RbLi3TiS4 (space group P-43m) was studied in HSEsol, where its calculated band gap equals 3.91 eV.

Na2BaMgI6 (space group Pc) was studied in diffusion Monte Carlo on cohesion (with LDA's fixed nodes), where its cohesive energy by diffusion Monte Carlo equals 3.00 eV per atom.

Within r2SCAN+rVV10, Co3Ga2 (space group P4/mmm) (remark: the magnetic order is undecided) is found to have a largest atomic moment of 2.19 μB, a magnetisation of 0.49 T, a size of the spin polarisation at Fermi level of 31 % and a lead of parallel spins over the best other order of 73 meV per magnetic atom.

CoIr (space group I41/amd) was studied in r²SCAN, where its density equals 16.51 g/cm³, its energy above competing phases equals 60 meV/atom, its cohesive energy equals 5.87 eV/atom and its states at Fermi level equals 0.95 per eV per atom.